Formula, Space group, System, Theory, Result
CsKSe, F-43m, "(110) surface, 8.5 Å film", revTPSS, CBM depth below vacuum 1.46 eV
orthorhombic Zn3Hg2S4Se, Imm2, -, GGA-PBEsol, electron band mass 0.07 m0